Task: estimate the HSE06 result for V5W3 [Cmmm].
Answer: elastic Debye temperature 329.0 K

Task: estimate the MACE-MPA-0 (machine-learned potential) result for ScNi2Pt2Au [Imm2].
Answer: elastic Debye temperature 297.5 K

Task: estimate the r²SCAN result for zinc-blende GeC [F-43m].
Answer: elastic Debye temperature 750.8 K

Q: What does r²SCAN give for Sr3LiPd3 [Cmcm]?
A: The elastic Debye temperature is 211.9 K.

Q: What does PBEsol give for PbCd3S4 [Cm]?
A: The elastic Debye temperature is 170.7 K.

Q: What does r²SCAN give for beta-Mg2P2O7?
A: The elastic Debye temperature is 724.4 K.

Q: What does MACE-MPA-0 (machine-learned potential) give for ZrTa2AlC4 [P1]?
A: The elastic Debye temperature is 594.8 K.

Task: estimate the r²SCAN result for BaSrBiCl [Cm].
Answer: elastic Debye temperature 128.7 K

Task: estimate the r²SCAN result for VNi2Zn [Cmmm].
Answer: elastic Debye temperature 482.9 K

Task: estimate the PBEsol result for HgPbTe2 [P4/mmm].
Answer: elastic Debye temperature 143.5 K

Task: estimate the PET-MAD-S 1.6 (machine-learned potential) result for Ca2Ag7AuP4 [Pm].
Answer: elastic Debye temperature 241.4 K

Q: What does PBEsol give for Ni2Ge3O8 [C2/m]?
A: The elastic Debye temperature is 548.1 K.

Task: estimate the PET-OMat-S (machine-learned potential) result for VCu2 [Cmcm].
Answer: elastic Debye temperature 345.7 K

Task: estimate the PET-OMat-S (machine-learned potential) result for In3Ga2P3Sb2 [Cm].
Answer: elastic Debye temperature 265.7 K

Task: estimate the PBEsol result for NbMoN [P3m1].
Answer: elastic Debye temperature 475.9 K

Q: What does PET-MAD-S 1.6 (machine-learned potential) give for YSc3Pt4Ag4 [Cm]?
A: The elastic Debye temperature is 216.1 K.

Q: What does r²SCAN give for Rb2InGaAs2O [Cm]?
A: The elastic Debye temperature is 230.9 K.

Task: estimate the r²SCAN result for Pd3Te4 [C2/m].
Answer: elastic Debye temperature 201.8 K

Q: What does r²SCAN give for Ca3Sn5 [Cmcm]?
A: The elastic Debye temperature is 211.2 K.

Q: What does PBEsol give for Ti2TaW2Mo4 [C2/m]?
A: The elastic Debye temperature is 374.0 K.

Q: What does PBEsol give for Zn2OS [I-42d]?
A: The elastic Debye temperature is 370.0 K.

Q: What does PBEsol give for Cs3TaS2Se2 [Fmm2]?
A: The elastic Debye temperature is 115.1 K.

Q: What does HSE06 give for Zr2Au2AlGa [P-4m2]?
A: The elastic Debye temperature is 313.4 K.

Q: What does MACE-MPA-0 (machine-learned potential) give for Mg4ZrTi3O12 [P-1]?
A: The elastic Debye temperature is 724.2 K.

Task: estimate the PBEsol result for TiNb2Cu [P4mm].
Answer: elastic Debye temperature 340.4 K

Q: What does PET-MAD-S 1.6 (machine-learned potential) give for Ga5NP4 [Imm2]?
A: The elastic Debye temperature is 453.9 K.

Q: What does MACE-MPA-0 (machine-learned potential) give for Mn3NiSe6 [R-3]?
A: The elastic Debye temperature is 229.1 K.

Task: estimate the PBEsol result for Zn3CuO4 [Pm-3m].
Answer: elastic Debye temperature 476.3 K

Task: estimate the PBEsol result for InGa3AlSb5 [Cm].
Answer: elastic Debye temperature 244.0 K

Q: What does PBEsol give for V2Pt3Pd [Cmmm]?
A: The elastic Debye temperature is 394.1 K.

Q: What does PBEsol give for RuRh5Al6 [Immm]?
A: The elastic Debye temperature is 542.6 K.

Task: estimate the r²SCAN result for Rh3Pt [I4/mmm].
Answer: elastic Debye temperature 430.6 K